Simulation summary

rock-salt MgO with 3 Be for Mg in 16 formula units, one quasi-random cell, stress-free, space group P1
functional: GGA-PBEsol
remark: not checked against measurements
lowest Γ-point optical phonon frequency (32-atom cell, no LO-TO splitting): 175 1/cm
Gamma-point frequency of the top optical branch (32-atom cell, nonanalytic term omitted): 888 1/cm

perovskite (SrTiO3)_8 containing 1 substitutional Cd at Sr positions, fully relaxed, space group C2
functional: GGA-PBEsol
remark: not checked against measurements
lowest Γ-point optical phonon frequency (40-atom cell, no LO-TO splitting): 55 1/cm
Gamma-point frequency of the top optical branch (40-atom cell, nonanalytic term omitted): 806 1/cm

perovskite SrTiO3 with 2 Sr replaced by Y and 2 Ti by Al in a supercell of 8 formula units, one special quasirandom structure, stress-free, space group P1
functional: GGA-PBEsol
remark: not checked against measurements
lowest Γ-point optical phonon frequency (40-atom cell, no LO-TO splitting): 69 1/cm
Gamma-point frequency of the top optical branch (40-atom cell, nonanalytic term omitted): 804 1/cm

rutile phase of TiO2, (001) thin film, in-plane strain 50% of that for lattice matching to SnO2, film space group I-4
functional: GGA-PBEsol
remark: not checked against measurements
lowest Γ-point optical phonon frequency (24-atom cell, no LO-TO splitting): 25 1/cm
Gamma-point frequency of the top optical branch (24-atom cell, nonanalytic term omitted): 773 1/cm

TiO2 in the anatase structure, (112) film, -2% epitaxial strain, C2/c structure
functional: GGA-PBEsol
remark: not checked against measurements
lowest Γ-point optical phonon frequency (24-atom cell, no LO-TO splitting): 70 1/cm
Gamma-point frequency of the top optical branch (24-atom cell, nonanalytic term omitted): 823 1/cm

perovskite compound GdScO3, space group 62 (Pnma), zero-stress equilibrium geometry
functional: GGA-PBEsol
remark: not checked against measurements
lowest Γ-point optical phonon frequency (20-atom cell, no LO-TO splitting): 81 1/cm
Gamma-point frequency of the top optical branch (20-atom cell, nonanalytic term omitted): 660 1/cm

rutile phase of TiO2, (001) thin film, in-plane strain 50% of that for lattice matching to IrO2, film space group P42/mnm
functional: GGA-PBEsol
remark: not checked against measurements
lowest Γ-point optical phonon frequency (24-atom cell, no LO-TO splitting): 38 1/cm
Gamma-point frequency of the top optical branch (24-atom cell, nonanalytic term omitted): 818 1/cm

anatase TiO2 with 5 Sn for Ti in 8 formula units, one quasi-random cell, stress-free, space group P2
functional: GGA-PBEsol
remark: not checked against measurements
lowest Γ-point optical phonon frequency (24-atom cell, no LO-TO splitting): 52 1/cm
Gamma-point frequency of the top optical branch (24-atom cell, nonanalytic term omitted): 775 1/cm

(001) TiO2/SiO2 SL (anatase), periodic 1/1 stack of cation planes, vanishing stress tensor, sp. gr. I-4m2
functional: GGA-PBEsol
remark: not checked against measurements
lowest Γ-point optical phonon frequency (12-atom cell, no LO-TO splitting): 139 1/cm
Gamma-point frequency of the top optical branch (12-atom cell, nonanalytic term omitted): 876 1/cm

perovskite SrZrO3, stress-free, space group Pnma
functional: GGA-PBEsol
remark: not checked against measurements
lowest Γ-point optical phonon frequency (20-atom cell, no LO-TO splitting): 93 1/cm
Gamma-point frequency of the top optical branch (20-atom cell, nonanalytic term omitted): 776 1/cm

perovskite (SrTiO3)_8 containing 5 substitutional Zr at Ti positions, one special quasirandom structure, stress-free, space group P1
functional: GGA-PBEsol
remark: not checked against measurements
lowest Γ-point optical phonon frequency (40-atom cell, no LO-TO splitting): 53 1/cm
Gamma-point frequency of the top optical branch (40-atom cell, nonanalytic term omitted): 799 1/cm

(Sc + Cl)-doped rutile TiO2 (8-f.u. cell, 2 Ti replaced with Sc, 2 O replaced with Cl), lowest arrangement found, stress-free, space group Imma
functional: GGA-PBEsol
remark: not checked against measurements; its symmetry isn't settled
lowest Γ-point optical phonon frequency (24-atom cell, no LO-TO splitting): 13 1/cm
Gamma-point frequency of the top optical branch (24-atom cell, nonanalytic term omitted): 763 1/cm

perovskite CaTiO3 with 1 Sn for Ti in 8 formula units, stress-free, space group P1
functional: GGA-PBEsol
remark: not checked against measurements
lowest Γ-point optical phonon frequency (40-atom cell, no LO-TO splitting): 74 1/cm
Gamma-point frequency of the top optical branch (40-atom cell, nonanalytic term omitted): 786 1/cm

rutile cell of 16 TiO2 formula units with 2 Ti replaced with Bi and 1 O atom removed, space group Cm, lowest-energy configuration sampled, fully relaxed at zero pressure
functional: GGA-PBEsol
remark: not checked against measurements; the rutile cell can't hold a distortion that may lower it
lowest Γ-point optical phonon frequency (47-atom cell, no LO-TO splitting): 38 1/cm
Gamma-point frequency of the top optical branch (47-atom cell, nonanalytic term omitted): 838 1/cm

rock-salt phase of MgO, (001) film, +1% epitaxial strain, I4/mmm structure
functional: GGA-PBEsol
remark: not checked against measurements
lowest Γ-point optical phonon frequency (16-atom cell, no LO-TO splitting): 257 1/cm
Gamma-point frequency of the top optical branch (16-atom cell, nonanalytic term omitted): 552 1/cm

rutile TiO2/HfO2 (100) superlattice, m = 3 and n = 1 cation layers, stress σ = 0, P2
functional: GGA-PBEsol
remark: not checked against measurements
lowest Γ-point optical phonon frequency (48-atom cell, no LO-TO splitting): 50 1/cm
Gamma-point frequency of the top optical branch (48-atom cell, nonanalytic term omitted): 816 1/cm